Compound, Symmetry, System, Theory, Remark, Surface energy [J/m²]
Ta2RuSi, P42/n, (120) surface, r²SCAN, -, 2.52
Bi2InCdBa, "P6_3/mmc, no. 194", (10-11) facet, r2SCAN+rVV10, perhaps lowered by a distortion, 0.57
Fe3LaO6, "Iba2, no. 45", (111) facet, r²SCAN, perhaps lowered by a distortion, 0.86
TiBaS3, "Pnma, no. 62", (011) facet, r²SCAN, -, 0.31